Simulation summary

DD-PBE0 on HSE06 geometries gives Ni on Al's site in wurtzite AlN (P63mc) (charge 0, spin 3/2, about C3v symmetry, nucleus: Al with 4 N at 1.89 to 1.90 Å, 3.07 Å from the atom with the most spin, mean of 3 alike) (remark: the isotropic part lacks core polarization) an isotropic ²⁷Al hyperfine coupling a of 0.50 MHz and an axial ²⁷Al hyperfine coupling b (A∥ = a + 2b) of 0.63 MHz.